DFT results

r²SCAN predicts that Os2BeSi2 [I4/mmm, #139] has a magnetization M of 0.00 μ_B/atom.